According to hybrid DFT (HSE06), Cs$_{2}$NaSbClF$_{5}$ (I4mm, no. 107) has a density of 4.169 g/cm³, a mean distance to the nearest neighbour of 2.478 Å, a lattice constant a of 6.595 Å, a lattice constant c of 9.910 Å and a mean distance from the Sb site to its 5 nearest neighbours of 2.201 Å. According to PET-OMat-S+D3(BJ) (machine-learned potential), RuIn$_{3}$ (P4$_{2}$/mnm, no. 136) ((110) biaxial strain, ε = +2%) has a volume of 22.9 Å³ per atom. According to rSCAN, IrGe (Pnma) (at 9 GPa) has a density of states within about 0.2 eV of the Fermi level of 0.476 states/eV per atom. At the MS0 level, Hf5IrIn4 (P4/mmm) shows a theoretical band gap of 0.00 eV. According to DFT (r2SCAN), In$_{3}$GaTe$_{2}$S$_{2}$ (F222, no. 22) (at 3 GPa) has a mean distance to the nearest neighbour of 2.771 Å. At the DFT-PBEsol level, In$_{2}$AlAs$_{3}$ (Cm, no. 8) shows a mean distance from the As site to its first shell of neighbours of 2.573 Å. At the DD-r2SCANH level, cubic perovskite potassium niobate (at 4 GPa) shows a theoretical band gap of 3.36 eV. At the HSE06+D3(BJ) level, C$_{8}$H$_{18}$As$_{2}$O$_{4}$ (C2/m, no. 12) (remark: doubtful: it includes the strain energy of another functional's geometry) shows a formation energy of -0.35 eV per atom.